When a freestanding (110)-oriented rutile SnO2 (P42/mnm) film 4 cation layers thick (2×1 cell, with 2 × (O replaced by 2 F) on each face per 43 Å² cell) is calculated with r²SCAN+rVV10 (remark: not checked against measurements), the cation layer 1 effective coordination number (layers numbered from the surface, mean of top and bottom) is 5.8 and the cation layer 2 effective coordination number (layers numbered from the surface, mean of top and bottom) is 6.0.

When an O atom (in C5HF6O2; bonded to C; accepting an H bond from O) of reacted hexafluoroacetylacetone (enol) (split into C5HF6O2 (on Hf) and H (on O)) on amorphous HfO2 bearing 6.7 OH groups per square nanometer (surface coverage 0.84 nm⁻²) is calculated with HSE06 ΔSCF on r²SCAN+rVV10 geometries (remark: its lab check passed, but had no case like this; one small patch, and a learned potential made the glass; other products may be lower), the oxygen 1s ionisation energy referred to the adsorbate-free surface's vacuum level after calibration against a single measured line is 536.38 eV and the O 1s binding energy shift relative to the substrate peak is 2.03 eV.

When the gas-phase oxidative addition Mo(CH2CHCH2)Cp(CO) + Si2H6 → Mo(CH2CHCH2)(SiH3)2Cp(CO) is calculated with PW6B95-D3(BJ)//ωB97X-D3(BJ) (remark: the same calculation in ωB97M-V missed its lab check on activation energies; part of the path wasn't followed, so the barrier may be higher), the singlet TS enthalpy at 298 K with respect to the isolated reactants (step 2 of 2) is -131.7 kJ mol⁻¹.

When w-Al0.67Sc0.33N with Be at 18.8% of the metal sites and charge-balancing vacancies at 6.25% of the N sites (zero stress, one Al23Sc16Be9N45 special quasirandom structure (SQS), single-domain) is calculated with HSE06 hybrid DFT (remark: not checked against measurements), the C11 is 257 GPa, the C12 is 138 GPa, the C13 is 118 GPa, the C33 is 171 GPa and the C44 is 102 GPa.

When the gas-phase dissociation tBuCOOH → (CH3)2CC(O)OH + CH3 (parent molecule: pivalic acid) is calculated with r²SCAN-D4//ωB97X-D3(BJ) (remark: not checked against measurements), the ΔE_diss(0 K) is 2.86 eV.

We ran rev-vdW-DF2 on the reaction AlH(N(CH3)2)2* → AlH(N(CH3)2)* + N(CH3)2* on Al/Co-terminated CoAl(110) and found that its d(Al–N) at the transition state for the bond being cleaved is 2.42 Å, its magnitude of the imaginary frequency at the transition state in the rigid-slab approximation is 168 cm⁻¹, its q_Bader(ads) at the TS is 0.04 e and its ZPE difference between transition state and initial state is -0.07 eV.

We ran r²SCAN+rVV10//rev-vdW-DF2 on the reaction of adsorbed cyclo[CH(O)CHCHCHCHCHCHCH] with adsorbed O to adsorbed cyclo[C(O)CHCHCHCHCHCHCH] and OH on Cu(111) (remark: the same calculation in rev-vdW-DF2 missed its lab check) and found that its transition-state energy relative to the separately adsorbed reactants is 1.35 eV.

We ran HSE06 on r²SCAN geometries on an O atom (bonded to 2 Ga and 1 Zn; 3.94 Å from the defect) at an O vacancy (charge 0; the missing O was bonded to 3 In and 1 Zn; nearest metals In at 1.5 Å, In at 2.0 Å, In at 2.4 Å, Zn at 2.5 Å and Zn at 3.1 Å) in InGaZnO4 in the amorphous state (remark: such values missed their lab check; a learned potential made the glass) and found that its oxygen-17 quadrupolar coupling C_Q is 3.76 MHz.